Simulation summary

According to r2SCAN, As on the N site in ordered Ga0.125Al0.875N (space group Cm, no. 8) (an ordered alloy, on the 2a site with 3 Al + 1 Ga neighbours at a mean 1.91 Å) (remark: the spin is unsure) has a number of unpaired spins in charge state +6 of 0.0, a number of unpaired spins in charge state +2 of 2, a number of unpaired spins in charge state +1 of 1, a number of unpaired spins in charge state 0 of 0.0 and a m_loc(As), q = +2, PAW-sphere projection of 0.54 μ_B.

According to r2SCAN+rVV10, InSe (monolayer, free-standing), defect: V_In (remark: one charge is never the lowest in HSE06 (negative U); such values missed their lab check) has a (+/0) defect level above the top of the valence band of 0.50 eV, a (+/0) defect level below the bottom of the conduction band of 1.57 eV, an ε(+1/0) vs. vacuum of -5.77 eV, a (0/-) defect level above the top of the valence band of 0.67 eV, a (0/-) defect level below the bottom of the conduction band of 1.40 eV and an ε(0/-1) vs. vacuum of -5.60 eV.

According to rev-vdW-DF2//r2SCAN+rVV10, the reaction Ga* + F* + CH4(g) → Ga(CH3)* + HF(g) at a top Ga atom (originally bonded to 6 F) on GaF3(01-12) surface at a six-coordinate site (2.01 nm² cell) (remark: not checked against measurements; a state may be metastable) has a ΔE_rxn for the ligand-uptake step of 0.67 eV.

At the PBEsol level, a perovskite SrTiO3/SrHfO3 (111) superlattice (1 and 1 cation planes in turn, stress-free, space group P21/c) (remark: not checked against measurements) shows a lowest non-acoustic phonon frequency at the gamma point (40-atom cell, LO-TO splitting omitted) of 66 1/cm and a maximum zone-center optical frequency ω_max for the 40-atom cell excluding LO-TO splitting of 816 1/cm.

According to rev-vdW-DF2 with HSE06 band edges, interstitial Co in 4H-SiC (space group P63mc) (with the pure elements as reservoirs) (remark: a lower state may be missing; not checked against measurements) has a formation energy ΔE_f with the Fermi level at the center of the bandgap of 4.52 eV and a preferred defect charge q with the electron chemical potential at mid-gap of 0.00 e.

At the PBEsol level, the band of the bend of OH bonded to two Hf (the highest in wavenumber of 3 such; one mode per cell) at the reacting site before the step O-HfCl3* + H2O → O-HfCl2(OH)* + HCl (earlier: HfCl4 binds at O-H and loses Cl as HCl) on hydroxyl-terminated monoclinic HfO2(-111) with 2.3 terminal and 2.3 bridged OH per nm² (1.3 nm² cell) (remark: not checked against measurements; rough, from few k-points) shows an in-plane IR intensity per cell (x + y) of 230 km/mol.

At the transition-state theory on r2SCAN+rVV10 level, the reaction As (adatom) + Si (top layer) → As (top layer) + Si (adatom) (an adatom's exchange into the top layer) on clean, fully strained Si0.75Ge0.25(001)-2×1, lattice-matched in plane to Si (strain −1.0%) (2.36 nm² cell) (remark: not checked against measurements; a bare dimer is flat rather than buckled in some state; one random arrangement of the alloy) shows a log₁₀ of the first-order rate constant for barrier crossing at 400 °C, in s⁻¹ of 3.3, a log₁₀ of the first-order rate constant for barrier crossing at 600 °C, in s⁻¹ of 5.6, a log₁₀ of the first-order rate constant for barrier crossing at 800 °C, in s⁻¹ of 7.0 and a log₁₀ of the first-order rate constant for barrier crossing at 1000 °C, in s⁻¹ of 8.0.

At the rev-vdW-DF2//r2SCAN+rVV10 level, the etch step (*O)SiF3 + H2S(g) → *OH + SiF3(SH)(g) (H2S breaking the last Si-O back bond; once the site has reacted with 2 HF) on (101)-oriented α-cristobalite SiO2 with 4.9 single surface silanol groups per square nanometer (1.63 nm² cell) (remark: not checked against measurements) shows an initial-state adsorption energy E_ad (negative for binding) of -0.48 eV, a ΔE (separated reactants → separated products) of 0.70 eV, an energy of the separated products relative to the separated reactants for the best site found of 0.63 eV, a final-state energy relative to the separated reactants (products still adsorbed) of 0.21 eV and an E_des of the gaseous product of 0.50 eV.

At the LC-ωPBE-D3(BJ)/SMD//B3LYP-D4 level, the aqueous oxidation of the Si-Si bond of SiH(OSiH3)(SiH3)-SiH3 (a cluster model of silicon's native oxide) by HO2⁻ (3 further explicit waters, etchant at 1 mol/L, multistep oxidation) (remark: this method missed its lab check) shows a Gibbs free energy of the reactant complex relative to the separated reactants at 25 °C of 21.9 kJ/mol, a Gibbs free energy of the first transition state (Si-O bond formation) relative to the separated reactants at 25 °C of 34.3 kJ/mol, a ΔG of the adduct intermediate with respect to the separate reactants at 25 °C of -0.8 kJ/mol, a second transition-state free energy at 25 °C for silicon–oxygen bond formation with hydrogen transfer and cleavage of the Si–Si and O–O bonds, referenced to infinitely separated reactants of 35.9 kJ/mol and a G_rel of the product complex (25 °C, reference: infinitely separated reactants) of -521.9 kJ/mol.

According to r2SCAN, Re on the La site in A-lanthanum oxide has a rhenium Bader net charge at a total defect charge of +4 of 3.10 e, a rhenium Bader net charge at a total defect charge of +3 of 2.73 e, a rhenium Bader net charge at a total defect charge of +2 of 2.41 e, a rhenium Bader net charge at a total defect charge of 0 of 1.57 e, a rhenium Bader net charge at a total defect charge of -1 of 1.19 e and a rhenium Bader net charge at a total defect charge of -2 of 0.81 e.

According to r2SCAN+rVV10//rev-vdW-DF2, the dissociation step *SiCl(CH3)2 → *SiClCH3 + *CH3 on the (0001) facet of Ru (remark: the same calculation in rev-vdW-DF2 missed its lab check) has an activation energy (E_a) relative to the adsorbed reactant state of 0.20 eV.

At the r2SCAN level, Au on the Ga site in wurtzite gallium nitride (space group P6_3mc, no. 186) shows a gold Bader net charge at a total defect charge of +1 of 0.71 e, a gold Bader net charge at a total defect charge of -1 of 0.38 e and a gold Bader net charge at a total defect charge of -2 of 0.14 e.

At the transition-state theory on optB88-vdW//r2SCAN+rVV10 level, butanal adsorbed on a-TiO2 with a surface OH coverage of 4.1 per nm² (1.46 nm² cell, gas at 10 Pa) (remark: not checked against measurements; one patch of a glass that a learned potential made) shows a log10 of the equilibrium fractional coverage of the molecular (non-dissociated) precursor state at 250 °C, ignoring its reactions of -2.5.

At the CCSD(T)//ωB97X-D3(BJ) level, the gas-phase dissociative electron attachment e⁻ + CrOF → CrF⁻ + O (remark: not checked against measurements; some of this molecule's thresholds have a large triples correction) shows a minimum energy thermochemically required for the reaction at 0 K of 4.41 eV.

According to HSE06-D3//r2SCAN+rVV10, Hf(NMe2)4 adsorbed on hydroxylated monoclinic ZrO2(-111), with 4.5 bridging OH per nm² (coverage 0.75 per nm², intact) (remark: not checked against measurements; a bond of the surface opens) has an adsorbate binding energy E_b (more negative = stronger binding) of -3.18 eV.

According to RPBE//rev-vdW-DF2, N(CH3)2 adsorbed on the Si-terminated TiSi(210) surface (b < c < a) (remark: the same calculation in rev-vdW-DF2 missed its lab check) has an E_form (ref. CH4(g), NH3(g), H2(g)) of 2.21 eV.